Calculated properties

r2SCAN+rVV10//rev-vdW-DF2 predicts that the reaction Si2H6* → SiH3SiH2* + H* on Si-terminated MnP-type RhSi(011) (axes b < a < c) precovered with 4.4 CH2CHCH2 per nm² (1.58 nm² cell) (remark: not checked against measurements; an adsorbed state may be short-lived; the layer rearranges into a higher form than its reference, and a lower one may exist) has a reaction energy (each species adsorbed separately) of -1.25 eV.
optB88-vdW//rev-vdW-DF2 gives the reaction Ru(chd)(CO)3* + O* → Ru(CO)3* + cyclo[CH(O)CH2CH2CHCHCH]* on Ru(10-15) (chd: 1,3-cyclohexadiene) (remark: this method puts whole depositions too far uphill) a reaction energy (each species adsorbed separately) of -0.02 eV.
RPBE//rev-vdW-DF2 gives the reaction SiI2CH3* → SiICH3* + I* on Sc/Si-terminated ScSi(010) (axes c < a < b) (remark: not checked against measurements) a reaction energy (each species adsorbed separately) of 0.63 eV.
rev-vdW-DF2//r2SCAN+rVV10 gives the reaction N-H* + N-B(NH2)2* → (N)2B(NH2)* + NH3 (condensation; following N-H* + BCl3 → N-BCl2* + HCl and then N-BCl2* + NH3 → N-BCl(NH2)* + HCl and then N-BCl(NH2)* + NH3 → N-B(NH2)2* + HCl; the grafted B is bonded to one NH of the surface) on β-Si₃N₄(0001) functionalized with 6.0 NH₂ and 6.0 NH per square nanometer (periodic cell with a 1.50 nm² cross section) (remark: not checked against measurements) a reaction energy (to the separated products) of 1.01 eV and a reaction energy (to the adsorbed products, before desorption) of 1.14 eV.